Simulation summary

Calculations on the reaction O-[C6H11]* + Hf(NMe2)4 → O-Hf(NMe2)3* + [C6H11]NMe2 (Hf(NMe2)4 = tetrakis(dimethylamido)hafnium) at a full inhibitor layer of 3-hexyne (bound by hexyne + H* → C6H11*; 2.7 per nm²), less one molecule per cell, on amorphous WO3 with 4.1 OH per nm² (a model of tungsten's native oxide) (1.46 nm² cell) with rev-vdW-DF2//r2SCAN+rVV10 (remark: not checked against measurements; its electronic state is in doubt; one patch of a glass that a learned potential made) yield a reaction energy (from the separated reactants to the adsorbed products) of -1.92 eV.
Calculations on the reaction MoO2(acac)2 → MoO2(acac)* + acac* (opening one of the surface's Si-Si bonds; MoO2(acac)2 = bis(acetylacetonato)dioxomolybdenum) on H-passivated Si(100)-2×1 with each dimer atom bonded to one H (A = 2.36 nm², P = 10 Pa) with transition-state theory on optB88-vdW//r2SCAN+rVV10 (remark: r2SCAN+rVV10 missed its lab check on sticking probabilities; a higher saddle may lie on the way; an unconfirmed saddle; with estimated vibrations) yield a log10 of the rate constant of the reaction from the adsorbed state in s⁻¹ (250 °C) of -4.0.
Calculations on tricarbonyl(trimethylenemethane)ruthenium adsorbed on a full inhibitor layer of (dimethylamino)trimethylsilane (bound by SiMe3(NMe2) → SiC5H14N* + ½ H2; 2.0 per nm²), less one molecule per cell, on Cu (100), bare (surface cell area 1.01 nm²) with transition-state theory on optB88-vdW//r2SCAN+rVV10 (remark: not checked against measurements; with estimated vibrations) yield a Arrhenius activation energy of molecular desorption (250 °C) of 0.89 eV, a log10 of the rate constant of molecular desorption in s⁻¹ (150 °C) of 7.2, a log10 of the rate constant of molecular desorption in s⁻¹ (250 °C) of 9.3 and a log10 of the rate constant of molecular desorption in s⁻¹ (350 °C) of 10.7.
With rev-vdW-DF2//r2SCAN+rVV10, we obtain for tetrakis(dimethylamido)hafnium adsorbed on a full inhibitor layer of pyridine (bound by pyridine → C5H4N* + H*; 2.0 per nm²), less one molecule per cell, on amorphous MoO3 surface bearing 4.1 OH groups per square nanometer, a model of the native oxide on Mo metal (surface cell area 1.46 nm²) (remark: not checked against measurements; one patch of a glass that a learned potential made) a molecular adsorption energy (negative if bound) of -1.08 eV.